Calculated properties

Within HSE06, C on Si's site near the interface of nitrided SiO2 on 4H-SiC(11-20) (in 4H-SiC, 3.7 Å from interface 2, site coordinated by 4 C) (remark: one site in one model; one charge is only metastable; this method missed its lab check; includes rebonding) is found to have a vertical level above valence band of 4H-SiC (charge -1 to 0) of 2.05 eV, a relaxation energy after the vertical transition (charge -1 to 0) of 1.26 eV and a mass-weighted displacement ΔQ between the charge states (0/-1) of 4.3 amu^½ Å.